First-principles data

At the DFT (LDA) level, BaMgAsCl (P4/nmm) shows a calculated VBM–CBM gap of 0.00 eV.

According to hybrid DFT (HSE06), CdTiBi₂ (R3m) has a calculated VBM–CBM gap of 0.33 eV.

According to PBE+D3(BJ), caesium lead iodide (P4/mbm) has a calculated VBM–CBM gap of 1.40 eV.

According to GLLB-SC, MgGa₂GeN₄ (I4̄) (+0.75% (001) biaxial strain) has a calculated VBM–CBM gap of 3.40 eV.